Simulation summary

Crystal & Space group & System & Functional & Remark & Substitution energy [eV] \\
\hline
Mo2SSe3 & P3m1 & I substituting for S (site 2 of 2), 1 in 6 & PBE+D3(BJ) & - & 1.65 \\
orthorhombic WGe$_2$ (tungsten digermanide) & Immm & Ti on the W site (Ti$_{W}$), under +0.8% of biaxial strain in the (100) plane, 1 in 9 & r²SCAN & doubtful: it includes the strain energy of another functional's geometry & -1.49 \\